DFT results

Task: estimate the DFT (PBEsol) result for AgCu2Al6 (P2/m).
Answer: density of states N(E) averaged over approximately EF ± 0.2 eV 0.276 states/eV per atom

Task: estimate the DFT (PBEsol) result for Ni₂Pd₂GeSi₃ (Pm, #6).
Answer: density of states N(E) averaged over approximately EF ± 0.2 eV 0.297 states/eV per atom

Task: estimate the optB88-vdW result for AuAlTe2 (P3m1) (-2.4% biaxial strain in the (0001) plane).
Answer: density of states N(E) averaged over approximately EF ± 0.2 eV 0.271 states/eV per atom, Fermi velocity averaged over the Fermi surface 2.754 10⁵ m/s, strain energy 6.411 meV/atom and mean biaxial stress (tension positive) -1.151 GPa

Task: estimate the DFT-LDA result for TaPtS₄ (P2/m, #10).
Answer: density of states N(E) averaged over approximately EF ± 0.2 eV 0.540 states/eV per atom

Q: What does AM05 give for ZrNbCSi (R3m, #160)?
A: The density of states N(E) averaged over approximately EF ± 0.2 eV is 0.727 states/eV per atom and the Fermi velocity averaged over the Fermi surface is 3.166 10⁵ m/s.

Task: estimate the SCAN result for Ru₂RhNiAl₄ (R3̄m, #166) (-1% uniaxial strain parallel to [0001]).
Answer: density of states N(E) averaged over approximately EF ± 0.2 eV 0.176 states/eV per atom

Q: What does DFT (PBEsol) give for Fe₄Co (I4/mmm, #139)?
A: The density of states N(E) averaged over approximately EF ± 0.2 eV is 1.205 states/eV per atom, the spin polarization ratio near the Fermi energy is -34.30 % and the maximum site-projected spin moment is 2.437 μ_B.

Q: What does DFT (PBEsol) give for In2CuSn (C2/m) (at 0.5 GPa)?
A: The density of states N(E) averaged over approximately EF ± 0.2 eV is 0.388 states/eV per atom and the Fermi velocity averaged over the Fermi surface is 11.13 10⁵ m/s.

Q: What does r2SCAN meta-GGA give for GeCSi₆ (Cm, #8) ((100) biaxial strain, ε = -2.4%)?
A: The density of states N(E) averaged over approximately EF ± 0.2 eV is 0.083 states/eV per atom, the strain energy is 15.34 meV/atom and the mean biaxial stress (tension positive) is -5.748 GPa.

Q: What does DFT (PBE) give for Zr5CN4 (I4/m)?
A: The density of states N(E) averaged over approximately EF ± 0.2 eV is 0.303 states/eV per atom.

Q: What does DFT (PBEsol) give for Ni₆SbSe₂ (I4mm, #107)?
A: The density of states N(E) averaged over approximately EF ± 0.2 eV is 0.814 states/eV per atom.

Task: estimate the r2SCAN meta-GGA result for TaRu₂ (Fd3̄m, #227).
Answer: density of states N(E) averaged over approximately EF ± 0.2 eV 1.154 states/eV per atom

Q: What does DFT (PBEsol) give for Ba₂FeTaO₆ (P4/mmm, #123) (external pressure of 12 GPa)?
A: The density of states N(E) averaged over approximately EF ± 0.2 eV is 0.261 states/eV per atom, the spin polarization ratio near the Fermi energy is -39.39 % and the maximum site-projected spin moment is 2.791 μ_B.

Task: estimate the DFT (PBE) result for ZrTi2N3 (I4/mmm) (-3% uniaxial strain along [100]).
Answer: density of states N(E) averaged over approximately EF ± 0.2 eV 0.368 states/eV per atom

Task: estimate the DFT (PBEsol) result for Fe₄CoNi (Pm, #6) ([100], [010] shear strain component = +6.75%).
Answer: density of states N(E) averaged over approximately EF ± 0.2 eV 0.952 states/eV per atom, spin polarization ratio near the Fermi energy -33.09 %, maximum site-projected spin moment 2.514 μ_B, strain energy 12.09 meV/atom and shear stress component 5.130 GPa

Task: estimate the rSCAN result for Ag (Fm-3m).
Answer: density of states N(E) averaged over approximately EF ± 0.2 eV 0.257 states/eV per atom, Fermi velocity averaged over the Fermi surface 14.72 10⁵ m/s, G_Hill 30.86 GPa, VRH Young's modulus 84.37 GPa, C11 127.6 GPa and C12 94.91 GPa
Experiment gives it a shear modulus of 28 GPa (single crystal), a Young's modulus of 83 GPa (bulk reference value), a C11 of 124 GPa (A1, single crystal, 298 K, adiabatic) and a C12 of 93.4 GPa (single crystal, 293 K).